Simulation summary

r²SCAN run on LiMgAlO₃ [Imm2, No. 44] finished: bulk modulus = 166 GPa
HSE06 run on Zn₄H₂SCl₄ [I-4, No. 82] finished: calculated least direct gap = 5.30 eV, density = 2.68 g/cm³, energy above competing phases = 53 meV/atom